* MnCl2(10-14), reaction Mn* + 2 Cl* + 2 iPrOH(g) → Mn vacancy + Mn(OiPr)2(g) + 2 HCl(g) at a top Mn atom (originally bonded to 5 Cl), 1.58 nm² cell: rev-vdW-DF2//r²SCAN+rVV10 (remark: r2SCAN+rVV10 missed its lab check on which materials etch) ΔE_rxn per atom removed (overall reaction) 3.78 eV